Relaxed structures from a DFT study of Sb on Si's site in Si2N2O (Cmc21)

They can include metastable forms and reference structures, such as a clean host or a free molecule. Learned potentials proposed many of the starting structures, and made any amorphous part.

A periodic cell (N64O32SbSi63, charge -3), relaxed in HSE06:
160
Lattice="4.4423 8.2515 -9.7118 -4.4423 -8.2515 -9.7118 -13.327 -2.7505 0" pbc="T T T"
N -1.772 -0.684 -18.715
O 0.063 0.411 -17.492
Si -11.992 -3.494 -17.029
Si -10.47 -0.891 -17.001
Si -7.306 -0.823 -17.009
Si -1.306 -0.686 -17.049
O -8.872 -1.151 -16.845
O -13.328 -4.331 -16.448
N -2.504 -1.991 -16.286
N -6.384 -2.061 -16.233
N -7.023 0.695 -16.249
N -2.099 0.679 -16.201
N -11.21 -2.15 -16.144
Si -10.479 -4.651 -14.626
Si -7.334 -4.667 -14.57
Si -11.749 -1.95 -14.564
Si -6.005 -1.933 -14.558
Si -2.856 -1.892 -14.633
Si -10.484 0.797 -14.568
Si -7.339 0.814 -14.567
Si -1.605 0.833 -14.598
O -0.009 1.116 -14.382
O -8.9 -4.33 -14.344
O -4.44 -1.625 -14.309
O -8.911 1.113 -14.306
N -10.824 -6.165 -13.824
N -11.389 -3.443 -13.783
N -6.406 -3.433 -13.799
N -2.478 -3.41 -13.827
N -10.869 -0.684 -13.782
N -6.938 -0.688 -13.81
N -1.977 -0.662 -13.795
N -6.417 2.064 -13.817
N -2.458 2.092 -13.773
Si -10.433 -6.313 -12.155
Si -2.874 -3.588 -12.163
Si -6.007 1.9 -12.151
Si -7.273 -6.345 -12.122
Si -11.778 -3.587 -12.135
Si -6.041 -3.611 -12.117
Si -10.469 -0.83 -12.127
Si -7.313 -0.848 -12.136
Si -1.6 -0.828 -12.143
Si -2.857 1.926 -12.128
Si -1.551 4.682 -12.13
Si 1.596 4.696 -12.131
O -8.868 -6.643 -11.929
O -13.355 -3.88 -11.88
O -4.449 -3.91 -11.923
O -8.891 -1.151 -11.907
O -4.431 1.586 -11.921
O 0.021 4.364 -11.9
N -15.282 -7.595 -11.399
N -11.33 -7.564 -11.375
N -10.9 -4.847 -11.377
N -11.393 -2.074 -11.37
N -6.396 -2.087 -11.375
N -2.502 -2.087 -11.379
N -10.825 0.684 -11.379
N -6.923 0.656 -11.387
N -1.97 0.67 -11.36
N -6.353 3.396 -11.393
N -2.463 3.431 -11.369
N 1.991 6.199 -11.407
N -6.969 -4.827 -11.349
Si -16.19 -10.306 -9.783
Si -14.905 -7.486 -9.717
Si -11.717 -7.411 -9.708
Si -7.5 -4.671 -9.668
Si -10.493 -4.622 -9.72
O -9.007 -4.002 -9.672
Si -6.037 -1.975 -9.694
Si -2.874 -1.959 -9.709
Si -11.778 -1.91 -9.705
Si -10.453 0.846 -9.706
Si -7.29 0.805 -9.711
Si -1.589 0.82 -9.698
Si -5.981 3.541 -9.704
Si -2.834 3.589 -9.7
Si -1.494 6.35 -9.708
Si 1.682 6.412 -9.709
Sb -5.314 -7.079 -9.633
O -13.316 -7.167 -9.495
O -4.452 -1.669 -9.461
O -8.866 1.117 -9.482
O -0.023 1.174 -9.471
O -4.405 3.882 -9.49
O 0.071 6.667 -9.496
N -15.325 -8.985 -8.966
N -11.307 -8.911 -8.952
N -2.476 -3.464 -8.959
N -11.478 -3.429 -8.952
N -10.843 -0.672 -8.96
N -6.933 -0.705 -8.953
N -6.343 2.022 -8.971
N -6.886 4.744 -8.954
N -1.91 4.839 -8.956
N 1.969 4.844 -8.976
N -10.816 -6.146 -8.933
N -7.626 -6.094 -8.861
N -6.452 -3.46 -8.94
N -1.968 -0.693 -8.949
N -2.488 2.075 -8.942
Si -11.797 -3.556 -7.277
Si -6.059 -3.619 -7.28
Si -2.886 -3.618 -7.293
Si -10.465 -0.8 -7.288
Si -7.31 -0.831 -7.28
Si -1.606 -0.832 -7.272
Si -2.881 1.937 -7.272
Si -6.03 1.967 -7.274
Si -1.54 4.685 -7.279
Si 1.608 4.763 -7.293
Si -10.489 -6.316 -7.242
Si -7.499 -6.333 -7.246
O -4.465 -3.905 -7.064
O 0.029 4.367 -7.054
O -13.362 -3.886 -7.01
O -8.892 -1.14 -7.049
O -4.447 1.613 -7.037
O -9.017 -6.654 -6.684
N -6.395 3.462 -6.565
N -15.289 -7.608 -6.532
N -10.871 -4.791 -6.529
N -6.964 -4.823 -6.479
N -6.399 -2.082 -6.523
N -2.512 -2.1 -6.546
N -11.397 -2.045 -6.542
N -10.822 0.712 -6.545
N -6.928 0.676 -6.535
N -1.968 0.681 -6.526
N -2.483 3.447 -6.532
Si -10.453 -4.683 -4.868
Si -11.755 -1.915 -4.863
Si -6.007 -1.923 -4.861
Si -2.859 -1.941 -4.868
Si -7.294 0.843 -4.865
Si -10.447 0.852 -4.877
Si -7.308 -4.674 -4.829
Si -1.583 0.83 -4.846
O -8.889 -4.369 -4.575
O -4.431 -1.618 -4.628
O -8.87 1.122 -4.604
O -0.001 1.156 -4.634
N -11.364 -3.431 -4.137
N -6.398 -3.413 -4.077
N -2.5 -3.445 -4.106
N -10.822 -0.67 -4.126
N -6.891 -0.661 -4.101
N -1.914 -0.713 -4.15
N -2.514 2.08 -4.119
Si -11.699 -3.61 -2.46
Si -10.411 -0.836 -2.463
Si -1.515 -0.813 -2.459
Si -7.255 -0.807 -2.429
O -13.268 -3.953 -2.266
O -8.83 -1.096 -2.222
N -1.806 0.709 -1.824
N -11.215 -2.141 -1.732
N -6.355 -2.06 -1.663

A periodic cell (N64O32SbSi63, charge -2, net moment 1 μB), relaxed in HSE06:
160
Lattice="4.4423 8.2515 -9.7118 -4.4423 -8.2515 -9.7118 -13.327 -2.7505 0" pbc="T T T"
N -1.804 -0.673 -18.679
O -12.83 -2.031 -17.861
Si -11.921 -3.412 -17.071
Si -10.428 -0.854 -16.985
Si -7.275 -0.816 -17.006
Si -1.534 -0.807 -16.999
O -8.836 -1.114 -16.789
O -13.367 -4.027 -16.534
N -2.54 -2.041 -16.251
N -6.357 -2.063 -16.243
N -6.955 0.692 -16.238
N -1.992 0.687 -16.234
N -11.149 -2.135 -16.116
Si -7.354 -4.663 -14.597
Si -10.508 -4.649 -14.629
Si -6.013 -1.935 -14.562
Si -2.871 -1.915 -14.577
Si -10.465 0.812 -14.56
Si -7.321 0.819 -14.568
Si -1.555 0.828 -14.59
Si -11.711 -1.939 -14.548
O -8.921 -4.335 -14.374
O 0.024 1.136 -14.374
O -4.446 -1.621 -14.291
O -8.891 1.134 -14.318
N -10.857 -6.161 -13.826
N -11.389 -3.437 -13.769
N -6.414 -3.44 -13.815
N -2.487 -3.424 -13.811
N -10.842 -0.67 -13.768
N -6.942 -0.691 -13.815
N -1.956 -0.671 -13.808
N -6.397 2.062 -13.818
N -2.457 2.076 -13.8
Si -10.481 -6.307 -12.159
Si -7.338 -6.34 -12.177
Si -6.004 1.906 -12.153
Si -11.776 -3.577 -12.122
Si -6.031 -3.61 -12.14
Si -2.869 -3.595 -12.141
Si -10.454 -0.828 -12.114
Si -7.308 -0.847 -12.14
Si -1.591 -0.831 -12.14
Si -2.851 1.922 -12.142
Si -1.547 4.682 -12.141
Si 1.597 4.681 -12.131
O -8.915 -6.614 -11.931
O -13.35 -3.883 -11.874
O -4.447 -3.921 -11.924
O -8.88 -1.156 -11.886
O -4.425 1.594 -11.926
O 0.022 4.359 -11.903
N -15.26 -7.576 -11.383
N -11.363 -7.567 -11.382
N -10.894 -4.834 -11.363
N -6.959 -4.84 -11.379
N -11.381 -2.071 -11.359
N -6.387 -2.092 -11.387
N -2.507 -2.081 -11.385
N -10.819 0.682 -11.365
N -6.917 0.656 -11.392
N -1.958 0.671 -11.372
N -6.358 3.401 -11.398
N -2.446 3.423 -11.388
N 1.991 6.179 -11.397
Sb -5.439 -7.11 -9.785
Si -14.867 -7.462 -9.709
Si -11.717 -7.411 -9.708
Si -7.411 -4.669 -9.698
Si -10.487 -4.643 -9.708
Si -6.02 -1.957 -9.71
Si -2.867 -1.952 -9.71
Si -11.764 -1.912 -9.694
Si -10.441 0.842 -9.696
Si -7.285 0.804 -9.715
Si -1.576 0.816 -9.705
Si -5.944 3.516 -9.725
Si -2.81 3.578 -9.718
Si -1.499 6.348 -9.719
Si 1.67 6.395 -9.712
Si -16.236 -10.275 -9.574
O -8.954 -4.16 -9.566
O -13.292 -7.094 -9.477
O -4.443 -1.646 -9.467
O -8.859 1.126 -9.472
O -0.01 1.161 -9.469
O -4.375 3.861 -9.511
O 0.07 6.671 -9.492
N -15.216 -8.958 -8.964
N -11.311 -8.915 -8.958
N -6.415 -3.452 -8.956
N -2.473 -3.457 -8.962
N -6.94 -0.711 -8.962
N -1.954 -0.695 -8.958
N -6.326 2.007 -8.979
N -2.476 2.068 -8.952
N -6.822 4.707 -8.966
N -1.895 4.833 -8.97
N 1.978 4.844 -8.955
N -10.795 -6.162 -8.934
N -7.263 -6.146 -8.91
N -11.433 -3.425 -8.937
N -10.839 -0.669 -8.942
Si -7.392 -6.324 -7.258
Si -11.782 -3.561 -7.263
Si -6.032 -3.6 -7.287
Si -2.872 -3.611 -7.296
Si -10.46 -0.817 -7.27
Si -7.31 -0.831 -7.287
Si -1.597 -0.831 -7.28
Si -2.891 1.937 -7.287
Si -6.048 1.975 -7.277
Si -1.548 4.678 -7.291
Si 1.585 4.699 -7.288
Si -10.466 -6.309 -7.248
O -4.451 -3.91 -7.066
O 0.016 4.331 -7.052
O -13.352 -3.886 -7.017
O -8.887 -1.149 -7.042
O -4.461 1.645 -7.031
O -8.939 -6.636 -6.844
N -2.514 -2.092 -6.553
N -6.476 3.458 -6.559
N -2.495 3.45 -6.551
N -15.275 -7.587 -6.519
N -10.857 -4.797 -6.511
N -6.944 -4.817 -6.497
N -11.392 -2.055 -6.515
N -6.393 -2.079 -6.531
N -10.828 0.693 -6.521
N -6.936 0.676 -6.538
N -1.974 0.682 -6.541
Si -6.014 -1.921 -4.862
Si -2.869 -1.946 -4.88
Si -7.31 0.836 -4.868
Si -1.595 0.828 -4.865
Si -10.459 -4.669 -4.841
Si -7.305 -4.675 -4.838
Si -11.767 -1.919 -4.835
Si -10.46 0.825 -4.845
O -8.883 -4.37 -4.588
O -4.438 -1.617 -4.629
O -8.886 1.12 -4.608
O -0.018 1.153 -4.628
N -1.923 -0.717 -4.169
N -11.366 -3.422 -4.087
N -6.392 -3.419 -4.09
N -2.494 -3.439 -4.101
N -10.847 -0.677 -4.081
N -6.916 -0.669 -4.103
N -2.542 2.078 -4.15
Si -1.55 -0.838 -2.487
Si -11.725 -3.574 -2.397
Si -10.453 -0.855 -2.401
Si -7.292 -0.82 -2.429
O -13.304 -3.925 -2.246
O -8.861 -1.136 -2.205
N -1.963 0.659 -1.849
N -6.357 -2.06 -1.673
N -11.322 -2.099 -1.627

A periodic cell (N64O32SbSi63, charge -1), relaxed in HSE06:
160
Lattice="4.4423 8.2515 -9.7118 -4.4423 -8.2515 -9.7118 -13.327 -2.7505 0" pbc="T T T"
N -1.911 -0.725 -18.67
Si -11.751 -3.57 -17.006
Si -10.419 -0.82 -17.007
Si -7.283 -0.802 -17.006
Si -1.572 -0.833 -16.986
O -13.32 -3.891 -16.753
O -8.853 -1.152 -16.759
N -11.378 -2.047 -16.273
N -6.907 0.706 -16.258
N -6.388 -2.066 -16.228
N -2.495 -2.086 -16.243
N -1.963 0.659 -16.231
Si -10.489 -4.689 -14.587
Si -11.781 -1.91 -14.607
Si -6.032 -1.933 -14.552
Si -2.885 -1.933 -14.575
Si -10.431 0.817 -14.565
Si -7.289 0.837 -14.589
Si -1.599 0.833 -14.571
Si -7.349 -4.663 -14.534
O -8.923 -4.336 -14.32
O -4.456 -1.652 -14.321
O -8.863 1.132 -14.316
O -0.023 1.169 -14.349
N -10.786 -6.253 -13.921
N -11.455 -3.437 -13.892
N -6.436 -3.424 -13.767
N -2.486 -3.43 -13.808
N -10.836 -0.693 -13.824
N -6.921 -0.667 -13.809
N -2.017 -0.663 -13.816
N -6.395 2.089 -13.82
N -2.512 2.07 -13.791
Si -10.538 -6.353 -12.22
Si -11.873 -3.594 -12.228
Si -7.35 -6.294 -12.068
Si -6.026 -3.585 -12.095
Si -2.872 -3.587 -12.136
Si -10.458 -0.868 -12.149
Si -7.304 -0.837 -12.138
Si -1.682 -0.792 -12.144
Si -6.056 1.935 -12.148
Si -2.917 1.942 -12.131
Si -1.558 4.658 -12.13
Si 1.588 4.654 -12.145
O -8.941 -6.532 -11.876
O -4.445 -3.928 -11.915
O -13.443 -3.739 -11.937
O -8.877 -1.178 -11.921
O -4.487 1.648 -11.896
O 0.016 4.333 -11.903
N -11.18 -4.958 -11.601
N -15.254 -7.565 -11.382
N -11.347 -7.631 -11.406
N -11.387 -2.113 -11.402
N -6.349 -2.055 -11.366
N -2.512 -2.081 -11.374
N -10.82 0.653 -11.393
N -6.955 0.677 -11.388
N -6.431 3.429 -11.379
N -2.491 3.429 -11.367
N 1.961 6.162 -11.385
N -6.942 -4.802 -11.267
N -2.078 0.677 -11.35
Sb -10.036 -4.341 -9.92
Si -16.136 -10.176 -9.722
Si -5.951 -7.479 -9.709
Si -14.845 -7.402 -9.716
Si -11.679 -7.37 -9.731
Si -11.829 -1.891 -9.731
Si -5.913 -1.905 -9.703
Si -2.822 -1.896 -9.693
Si -10.456 0.809 -9.717
Si -7.31 0.802 -9.711
Si -1.609 0.858 -9.711
Si -6.021 3.565 -9.717
Si -2.877 3.588 -9.699
Si -1.568 6.336 -9.707
Si 1.583 6.308 -9.712
O -0.056 1.292 -9.576
O -13.275 -7.076 -9.493
O -4.382 -7.15 -9.521
Si -7.112 -4.684 -9.524
O -4.369 -1.461 -9.473
O -8.882 1.117 -9.462
O -4.452 3.902 -9.492
O 0.013 6.632 -9.473
N -15.228 -8.919 -8.969
N -11.356 -8.913 -8.964
N -10.71 -6.169 -9.002
N -6.074 -3.438 -8.95
N -10.854 -0.682 -8.965
N -6.922 -0.715 -8.968
N -6.388 2.053 -8.966
N -6.911 4.82 -8.958
N 1.946 4.8 -8.962
N -6.763 -6.241 -8.907
N -11.538 -3.354 -8.917
N -2.462 -3.415 -8.946
N -1.881 -0.66 -8.933
N -2.527 2.085 -8.926
N -1.959 4.83 -8.94
O -8.426 -4.43 -8.615
Si -10.402 -6.294 -7.333
Si -7.291 -6.305 -7.28
Si -11.779 -3.562 -7.264
Si -2.807 -3.562 -7.266
Si -7.316 -0.866 -7.304
Si -10.468 -0.841 -7.292
Si -6.029 1.91 -7.29
Si -2.891 1.939 -7.256
Si -1.583 4.677 -7.268
Si 1.568 4.659 -7.289
Si -5.909 -3.582 -7.242
Si -1.555 -0.794 -7.247
O -8.892 -1.172 -7.073
O -8.849 -6.647 -6.977
O -4.459 1.598 -7.024
O -0.007 4.344 -7.044
O -13.337 -3.873 -6.921
O -4.352 -3.885 -6.921
N -6.962 0.653 -6.571
N -6.395 3.427 -6.555
N -15.209 -7.562 -6.534
N -6.795 -4.85 -6.478
N -10.831 -4.806 -6.542
N -11.39 -2.054 -6.501
N -6.375 -2.082 -6.524
N -2.475 -2.048 -6.517
N -10.832 0.673 -6.533
N -1.962 0.709 -6.494
N -2.514 3.444 -6.496
Si -10.446 -4.662 -4.878
Si -7.288 -4.677 -4.856
Si -6.01 -1.939 -4.851
Si -2.865 -1.924 -4.85
Si -10.458 0.827 -4.861
Si -7.319 0.786 -4.9
Si -11.765 -1.914 -4.841
Si -1.591 0.853 -4.816
O -8.868 -4.346 -4.652
O -4.438 -1.617 -4.606
O -8.882 1.131 -4.633
O -0.012 1.156 -4.579
N -11.372 -3.425 -4.1
N -6.381 -3.437 -4.082
N -2.471 -3.435 -4.102
N -10.84 -0.67 -4.092
N -6.95 -0.709 -4.116
N -1.969 -0.668 -4.088
N -2.512 2.095 -4.04
Si -11.759 -3.567 -2.434
Si -7.303 -0.859 -2.434
Si -10.439 -0.822 -2.431
Si -1.591 -0.82 -2.424
O -13.338 -3.855 -2.193
O -8.876 -1.173 -2.203
N -11.343 -2.073 -1.68
N -6.378 -2.092 -1.667
N -1.989 0.673 -1.65

A periodic cell (N64O32SbSi63, charge +1), relaxed in HSE06:
160
Lattice="4.4423 8.2515 -9.7118 -4.4423 -8.2515 -9.7118 -13.327 -2.7505 0" pbc="T T T"
N -1.95 -0.679 -18.665
Si -11.762 -3.573 -17.009
Si -7.315 -0.86 -16.987
Si -10.447 -0.824 -17.002
Si -1.572 -0.829 -16.994
O -13.329 -3.9 -16.756
O -8.884 -1.171 -16.747
N -11.393 -2.055 -16.264
N -6.378 -2.085 -16.237
N -2.498 -2.067 -16.239
N -6.939 0.649 -16.216
N -1.939 0.682 -16.24
Si -10.455 -4.671 -14.597
Si -7.319 -4.67 -14.563
Si -11.765 -1.9 -14.6
Si -6.007 -1.929 -14.566
Si -2.868 -1.919 -14.568
Si -10.447 0.828 -14.561
Si -1.574 0.836 -14.568
Si -7.314 0.813 -14.544
O -8.892 -4.34 -14.322
O -4.439 -1.606 -14.321
O -8.879 1.141 -14.298
O -0.003 1.167 -14.323
N -10.809 -6.208 -13.871
N -11.403 -3.421 -13.867
N -6.387 -3.434 -13.809
N -2.48 -3.419 -13.808
N -10.83 -0.684 -13.811
N -6.93 -0.692 -13.801
N -1.95 -0.671 -13.814
N -6.388 2.074 -13.821
N -2.502 2.076 -13.818
Si -10.442 -6.391 -12.222
Si -11.798 -3.532 -12.22
Si -7.294 -6.325 -12.128
Si -5.985 -3.572 -12.147
Si -2.85 -3.574 -12.138
Si -10.436 -0.828 -12.143
Si -7.298 -0.84 -12.13
Si -1.592 -0.816 -12.143
Si -6.021 1.925 -12.143
Si -2.884 1.928 -12.148
Si -1.566 4.659 -12.143
Si 1.574 4.668 -12.14
O -8.881 -6.61 -11.86
O -13.337 -3.87 -11.9
O -4.42 -3.898 -11.904
O -8.873 -1.172 -11.893
O -4.452 1.607 -11.907
O 0.005 4.338 -11.901
N -10.838 -4.825 -11.575
N -15.259 -7.565 -11.378
N -11.363 -7.588 -11.397
N -6.892 -4.822 -11.374
N -11.356 -2.09 -11.369
N -6.359 -2.073 -11.377
N -2.47 -2.074 -11.376
N -10.827 0.672 -11.381
N -6.938 0.676 -11.389
N -1.977 0.679 -11.383
N -6.396 3.43 -11.389
N -2.497 3.426 -11.384
N 1.948 6.175 -11.382
Si -16.192 -10.169 -9.714
Si -11.767 -7.504 -9.727
Si -14.895 -7.416 -9.709
Si -6.003 -7.435 -9.71
Si -7.138 -4.651 -9.694
Sb -10.407 -4.62 -9.723
Si -5.944 -1.9 -9.714
Si -2.832 -1.907 -9.704
Si -11.818 -1.822 -9.724
Si -10.444 0.845 -9.71
Si -7.301 0.82 -9.716
Si -1.605 0.849 -9.715
Si -6.017 3.581 -9.718
Si -2.885 3.576 -9.714
Si -1.565 6.297 -9.715
Si 1.571 6.33 -9.711
O -13.311 -7.093 -9.48
O -4.438 -7.094 -9.473
O -4.389 -1.517 -9.482
O -8.872 1.139 -9.466
O -0.046 1.269 -9.524
O -4.45 3.922 -9.481
O -0.002 6.648 -9.47
O -8.659 -4.108 -9.349
N -11.4 -8.983 -8.956
N -15.262 -8.925 -8.961
N -6.924 -6.181 -8.953
N -6.203 -3.433 -8.956
N -6.922 -0.695 -8.968
N -6.38 2.067 -8.967
N -2.544 2.064 -8.951
N -6.944 4.823 -8.966
N -1.935 4.796 -8.956
N 1.955 4.828 -8.953
N -10.792 -6.321 -8.906
N -2.483 -3.421 -8.945
N -11.528 -3.319 -8.882
N -10.84 -0.657 -8.948
N -1.89 -0.673 -8.949
Si -7.29 -6.319 -7.274
Si -5.951 -3.574 -7.261
Si -2.843 -3.574 -7.268
Si -10.452 -0.817 -7.275
Si -7.309 -0.843 -7.301
Si -1.585 -0.812 -7.262
Si -6.023 1.92 -7.294
Si -2.893 1.926 -7.274
Si -1.563 4.656 -7.282
Si 1.577 4.675 -7.282
Si -10.447 -6.369 -7.212
Si -11.804 -3.544 -7.19
O -8.883 -1.173 -7.065
O -8.867 -6.626 -7.01
O -4.398 -3.917 -6.967
O -4.459 1.598 -7.018
O 0.008 4.338 -7.04
O -13.352 -3.894 -6.945
N -6.957 0.672 -6.556
N -15.235 -7.565 -6.527
N -10.835 -4.817 -6.543
N -6.913 -4.809 -6.536
N -6.371 -2.069 -6.532
N -2.502 -2.059 -6.522
N -11.384 -2.043 -6.492
N -10.817 0.689 -6.523
N -1.958 0.694 -6.518
N -6.392 3.435 -6.549
N -2.502 3.43 -6.522
Si -10.454 -4.664 -4.852
Si -7.308 -4.666 -4.865
Si -6.006 -1.926 -4.858
Si -10.45 0.838 -4.85
Si -7.321 0.809 -4.889
Si -11.762 -1.899 -4.822
Si -2.871 -1.922 -4.848
Si -1.579 0.834 -4.845
O -8.883 -4.342 -4.64
O -4.44 -1.6 -4.599
O -8.877 1.151 -4.609
O -0.009 1.162 -4.593
N -11.382 -3.424 -4.1
N -6.386 -3.431 -4.102
N -2.488 -3.431 -4.099
N -10.828 -0.664 -4.085
N -6.939 -0.686 -4.111
N -1.95 -0.676 -4.095
N -2.51 2.073 -4.09
Si -11.758 -3.576 -2.425
Si -7.31 -0.853 -2.443
Si -10.45 -0.823 -2.418
Si -1.573 -0.833 -2.427
O -13.328 -3.894 -2.184
O -8.879 -1.151 -2.18
N -11.378 -2.066 -1.674
N -6.383 -2.083 -1.677
N -1.951 0.674 -1.665

A periodic cell (N64O32SbSi63, net moment 1 μB), relaxed in HSE06:
160
Lattice="4.4423 8.2515 -9.7118 -4.4423 -8.2515 -9.7118 -13.327 -2.7505 0" pbc="T T T"
N -1.934 -0.702 -18.665
Si -11.755 -3.573 -17.008
Si -10.43 -0.823 -17.005
Si -7.296 -0.831 -16.997
Si -1.57 -0.837 -16.989
O -13.323 -3.899 -16.755
O -8.865 -1.165 -16.756
N -11.385 -2.051 -16.27
N -6.384 -2.076 -16.232
N -2.497 -2.081 -16.241
N -6.917 0.676 -16.237
N -1.948 0.665 -16.232
Si -10.476 -4.684 -14.594
Si -11.773 -1.906 -14.606
Si -6.022 -1.932 -14.558
Si -2.879 -1.93 -14.573
Si -10.434 0.822 -14.562
Si -7.297 0.825 -14.566
Si -1.586 0.832 -14.566
Si -7.338 -4.666 -14.546
O -8.913 -4.342 -14.318
O -4.45 -1.633 -14.321
O -8.867 1.135 -14.304
O -0.013 1.167 -14.335
N -10.8 -6.24 -13.908
N -11.435 -3.431 -13.885
N -6.42 -3.427 -13.783
N -2.487 -3.428 -13.808
N -10.83 -0.691 -13.819
N -6.924 -0.679 -13.803
N -1.99 -0.668 -13.816
N -6.389 2.08 -13.819
N -2.508 2.073 -13.807
Si -10.501 -6.384 -12.232
Si -11.845 -3.563 -12.23
Si -7.332 -6.303 -12.089
Si -6.012 -3.576 -12.117
Si -2.868 -3.585 -12.136
Si -10.444 -0.853 -12.147
Si -7.298 -0.838 -12.132
Si -1.647 -0.805 -12.144
Si -6.039 1.93 -12.144
Si -2.902 1.936 -12.14
Si -1.559 4.657 -12.137
Si 1.585 4.66 -12.142
O -8.922 -6.568 -11.869
O -4.44 -3.924 -11.911
O -13.402 -3.8 -11.925
O -8.872 -1.182 -11.905
O -4.47 1.63 -11.9
O 0.013 4.335 -11.903
N -11.061 -4.918 -11.603
N -15.26 -7.567 -11.38
N -11.362 -7.618 -11.404
N -11.362 -2.111 -11.388
N -6.347 -2.06 -11.367
N -2.497 -2.08 -11.375
N -10.821 0.659 -11.388
N -6.947 0.677 -11.387
N -2.031 0.679 -11.367
N -6.416 3.43 -11.383
N -2.492 3.427 -11.376
N 1.955 6.168 -11.382
N -6.947 -4.795 -11.308
Sb -10.183 -4.504 -9.827
Si -16.166 -10.173 -9.717
Si -5.98 -7.455 -9.704
Si -14.873 -7.41 -9.712
Si -11.724 -7.431 -9.729
Si -11.813 -1.872 -9.727
Si -5.909 -1.897 -9.707
Si -2.822 -1.898 -9.696
Si -10.449 0.821 -9.714
Si -7.305 0.807 -9.712
Si -1.6 0.853 -9.714
Si -6.02 3.571 -9.718
Si -2.879 3.581 -9.706
Si -1.568 6.317 -9.712
Si 1.577 6.316 -9.711
Si -7.101 -4.648 -9.588
O -0.041 1.271 -9.555
O -13.296 -7.087 -9.487
O -4.412 -7.122 -9.491
O -4.366 -1.457 -9.48
O -8.877 1.123 -9.462
O -4.451 3.906 -9.487
O 0.005 6.636 -9.472
N -15.247 -8.922 -8.964
N -11.375 -8.943 -8.961
N -10.761 -6.232 -8.954
N -6.067 -3.439 -8.955
N -10.842 -0.677 -8.958
N -6.92 -0.712 -8.97
N -6.385 2.057 -8.967
N -6.927 4.82 -8.962
N 1.951 4.81 -8.958
N -6.844 -6.206 -8.926
N -11.517 -3.352 -8.908
N -2.477 -3.417 -8.943
N -1.876 -0.667 -8.941
N -2.526 2.075 -8.937
N -1.951 4.815 -8.946
O -8.491 -4.201 -8.849
Si -10.429 -6.331 -7.276
Si -7.281 -6.32 -7.271
Si -2.816 -3.567 -7.261
Si -7.31 -0.86 -7.305
Si -10.457 -0.834 -7.284
Si -1.563 -0.8 -7.254
Si -6.025 1.912 -7.293
Si -2.89 1.932 -7.265
Si -1.575 4.666 -7.274
Si 1.571 4.662 -7.287
Si -11.782 -3.558 -7.236
Si -5.907 -3.578 -7.247
O -8.885 -1.173 -7.065
O -8.854 -6.623 -7.007
O -4.457 1.597 -7.024
O -0.001 4.339 -7.044
O -13.337 -3.88 -6.938
O -4.36 -3.905 -6.912
N -6.959 0.658 -6.568
N -6.393 3.429 -6.554
N -15.21 -7.563 -6.53
N -10.834 -4.815 -6.538
N -6.852 -4.827 -6.515
N -11.383 -2.053 -6.499
N -6.366 -2.078 -6.53
N -2.48 -2.051 -6.517
N -10.827 0.676 -6.529
N -1.959 0.703 -6.502
N -2.51 3.437 -6.506
Si -10.45 -4.664 -4.864
Si -7.297 -4.671 -4.864
Si -6.005 -1.934 -4.855
Si -10.458 0.828 -4.857
Si -7.324 0.79 -4.901
Si -11.764 -1.91 -4.835
Si -2.864 -1.922 -4.848
Si -1.586 0.847 -4.826
O -8.874 -4.342 -4.649
O -4.437 -1.609 -4.602
O -8.883 1.136 -4.625
O -0.011 1.159 -4.587
N -11.378 -3.426 -4.098
N -6.38 -3.437 -4.094
N -2.475 -3.433 -4.1
N -10.838 -0.67 -4.089
N -6.948 -0.704 -4.116
N -1.962 -0.669 -4.087
N -2.511 2.089 -4.055
Si -11.761 -3.571 -2.428
Si -7.312 -0.863 -2.44
Si -10.449 -0.825 -2.425
Si -1.586 -0.821 -2.421
O -13.337 -3.869 -2.184
O -8.883 -1.17 -2.195
N -11.365 -2.069 -1.675
N -6.381 -2.091 -1.672
N -1.977 0.68 -1.653
